Simulation summary

- a bilayer of GaSe-type Ga2SeTe (Se-Ga-Ga-Te from the bottom) on GaSe-type Ga2SeTe (Te-Ga-Ga-Se from the bottom) in AbbA BccB stacking, sites lettered from the bottom, anions in capitals: LDA (remark: not checked against measurements) valence band maximum with respect to the top-surface vacuum level -5.118 eV, CB edge position vs. top vacuum level -4.078 eV
- a bilayer of PtSSe (Se-Pt-S from the bottom) on PtSe2 in AbC AbC stacking, sites lettered from the bottom, anions in capitals, strained to a common lattice: HSE06 on r2SCAN+rVV10 geometries (remark: not checked against measurements) VBM energy at 0.24 of the way from Γ to K, with the vacuum level above the slab set to zero -6.408 eV, share of the VBM partial charge density in layer 1 from the bottom 55 %, share of the VBM partial charge density in layer 2 from the bottom 45 %, E_CBM − E_vac(top) at 0.50 of the way from Γ to M -5.043 eV, projected weight of the lowest-energy conduction band state on layer 1 from the bottom 56 %, projected weight of the lowest-energy conduction band state on layer 2 from the bottom 44 %
- one monolayer of SnGeTe2 in the SnS structure type, oriented with Ge,Te above and Sn,Te below, optimized from a polar starting geometry: LDA (remark: not checked against measurements) valence band maximum with respect to the top-surface vacuum level -4.397 eV, CB edge position vs. top vacuum level -3.766 eV